## Yb4As3 (space group I-43d), neutral Xe interstitial, 28-atom cell
r2SCAN results
largest shift of a host atom: 1.083 Å

## Sr2Zn3O5 (space group Immm)
HSE12s results
calculated band gap: 2.30 eV

## purple plague (AuAl2) (space group Fm-3m), Cd substituting for Al, 1 in 16
vdW-DF2 results
remark: doubtful: it includes the strain energy of another functional's geometry
substitution energy: 0.76 eV

## Pb2SnSe3 (space group Cmmm), (010) face, 9.1 Å slab
WC results
remark: doubtful: it includes the strain energy of another functional's geometry
surface energy: 0.34 J/m²